{"formula": "monoclinic CrO8S2Tl", "sg": "C2/m", "xc": "r2SCAN+U", "calculated least direct gap [eV]": 3.41, "calculated band gap with spin-orbit coupling [eV]": 3.34}
{"formula": "monoclinic magnesium manganese iodide MgMn2I6", "sg": "C2/m", "xc": "hybrid DFT (HSE06)", "calculated least direct gap [eV]": 3.46, "calculated band gap with spin-orbit coupling [eV]": 3.35}
{"formula": "CeMn2UO8", "sg": "I-4", "xc": "hybrid DFT (HSE06)", "calculated least direct gap [eV]": 1.86, "calculated band gap with spin-orbit coupling [eV]": 1.87}
{"formula": "monoclinic potassium lanthanum erbium selenide K3La2ErSe6", "sg": "C2/m", "xc": "hybrid DFT (HSE06)", "remark": "4f levels left out", "calculated least direct gap [eV]": 3.23}
{"formula": "tetragonal ordered Hg0.5Zn0.5Te", "sg": "P-4m2", "xc": "hybrid DFT (HSE06)", "calculated least direct gap [eV]": 0.97, "calculated band gap with spin-orbit coupling [eV]": 0.67, "calculated least direct gap with spin-orbit coupling [eV]": 0.67}
{"formula": "monoclinic Ge2O6VZn", "sg": "P21/c", "xc": "hybrid DFT (HSE06)", "calculated least direct gap [eV]": 1.04}
{"formula": "Rb2MnU3O11", "sg": "R-3c", "xc": "hybrid DFT (HSE06)", "calculated least direct gap [eV]": 3.09, "calculated band gap with spin-orbit coupling [eV]": 2.70}
{"formula": "monoclinic lithium neodymium holmium telluride Li3NdHo2Te6", "sg": "C2/m", "xc": "hybrid DFT (HSE06)", "remark": "4f levels left out", "calculated least direct gap [eV]": 2.17, "calculated band gap with spin-orbit coupling [eV]": 1.19, "calculated least direct gap with spin-orbit coupling [eV]": 2.06}
{"formula": "trigonal potassium lithium rhodium chloride K2LiRhCl6", "sg": "P-3m1", "xc": "hybrid DFT (HSE06)", "calculated least direct gap [eV]": 3.34, "calculated band gap with spin-orbit coupling [eV]": 3.28}
{"formula": "Fr2NaMoBr6", "sg": "Fm-3m", "xc": "hybrid DFT (HSE06)", "calculated least direct gap [eV]": 3.09}
{"formula": "Ca4PbSn", "sg": "P4/mmm", "xc": "DFT (r2SCAN)", "calculated least direct gap [eV]": 0.92, "calculated band gap with spin-orbit coupling [eV]": 0.54}
{"formula": "tetragonal Ca3Sn2 intermetallic", "sg": "P43212", "xc": "hybrid DFT (HSE06)", "calculated least direct gap [eV]": 0.78, "calculated band gap with spin-orbit coupling [eV]": 0.46, "calculated least direct gap with spin-orbit coupling [eV]": 0.76}
{"formula": "monoclinic strontium yttrium aluminum selenide SrYAlSe4", "sg": "P21/m", "xc": "hybrid DFT (HSE06)", "calculated least direct gap [eV]": 2.32, "calculated band gap with spin-orbit coupling [eV]": 2.01}
{"formula": "trigonal strontium calcium antimonide Sr2CaSb2", "sg": "P-3m1", "xc": "hybrid DFT (HSE06)", "calculated least direct gap [eV]": 1.19, "calculated band gap with spin-orbit coupling [eV]": 0.86, "calculated least direct gap with spin-orbit coupling [eV]": 1.16}
{"formula": "trigonal CCa2F2N2", "sg": "P-3m1", "xc": "hybrid DFT (HSE06)", "calculated least direct gap [eV]": 5.39, "calculated band gap with spin-orbit coupling [eV]": 5.38}
{"formula": "RbBa2IO6", "sg": "R-3", "xc": "hybrid DFT (HSE06)", "calculated least direct gap [eV]": 5.02, "calculated band gap with spin-orbit coupling [eV]": 4.66, "calculated least direct gap with spin-orbit coupling [eV]": 5.03}
{"formula": "trigonal potassium silver iron bromide KAgFe2Br8", "sg": "P-3", "xc": "hybrid DFT (HSE06)", "calculated least direct gap [eV]": 2.43}
{"formula": "SrCaBiCmO6", "sg": "P-1", "xc": "hybrid DFT (HSE06)", "calculated least direct gap [eV]": 2.76}
{"formula": "tetragonal cesium potassium palladium hydride CsKPdH2", "sg": "I4mm", "xc": "DFT (r2SCAN)", "calculated least direct gap [eV]": 1.54}
{"formula": "cubic cesium mercury manganese bromide Cs2HgMnBr6", "sg": "Fm-3m", "xc": "r2SCAN+U+rVV10", "calculated least direct gap [eV]": 0.34, "calculated band gap with spin-orbit coupling [eV]": 0.32}
{"formula": "antifluorite CoLi6O4", "xc": "r2SCAN+U", "calculated least direct gap [eV]": 3.45}
{"formula": "tetragonal ordered LiHf0.5Ti0.5RhGe", "sg": "P-4m2", "xc": "DFT (r2SCAN)", "calculated least direct gap [eV]": 1.71, "calculated band gap with spin-orbit coupling [eV]": 1.33}
{"formula": "cubic B4H16Hf", "sg": "P-43m", "xc": "hybrid DFT (HSE06)", "calculated least direct gap [eV]": 6.74, "calculated band gap with spin-orbit coupling [eV]": 6.71, "calculated least direct gap with spin-orbit coupling [eV]": 6.71}
{"formula": "monoclinic H2Na2Te", "sg": "C2/c", "xc": "hybrid DFT (HSE06)", "calculated least direct gap [eV]": 3.75, "calculated band gap with spin-orbit coupling [eV]": 3.46, "calculated least direct gap with spin-orbit coupling [eV]": 3.52}
{"formula": "Ba5Ga6F2", "sg": "P-3c1", "xc": "DFT (r2SCAN)", "calculated least direct gap [eV]": 0.87}
{"formula": "cubic sodium barium copper fluoride Na4BaCu3F12", "sg": "Im-3", "xc": "hybrid DFT (HSE06)", "calculated least direct gap [eV]": 5.93}
{"formula": "monoclinic cesium potassium indium chloride Cs3K2InCl6", "sg": "C2/m", "xc": "hybrid DFT (HSE06)", "calculated least direct gap [eV]": 4.29, "calculated band gap with spin-orbit coupling [eV]": 4.08}
{"formula": "KIrAsO6", "sg": "P312", "xc": "hybrid DFT (HSE06)", "calculated least direct gap [eV]": 1.60}
{"formula": "orthorhombic copper manganese bromide CuMn2Br6", "sg": "Ibam", "xc": "r2SCAN+U+rVV10", "calculated least direct gap [eV]": 0.63}
{"formula": "monoclinic lead cadmium oxide Pb3Cd2O8", "sg": "C2/m", "xc": "hybrid DFT (HSE06)", "calculated least direct gap [eV]": 1.46, "calculated band gap with spin-orbit coupling [eV]": 1.48, "calculated least direct gap with spin-orbit coupling [eV]": 1.48}
{"formula": "monoclinic rubidium plutonium titanium bromide RbPuTiBr6", "sg": "Cc", "xc": "hybrid DFT (HSE06)", "calculated least direct gap [eV]": 1.67}
{"formula": "Ba2Ta6O15(TeO3)2", "sg": "C2/m", "xc": "hybrid DFT (HSE06)", "calculated least direct gap [eV]": 4.46, "calculated band gap with spin-orbit coupling [eV]": 4.32, "calculated least direct gap with spin-orbit coupling [eV]": 4.43}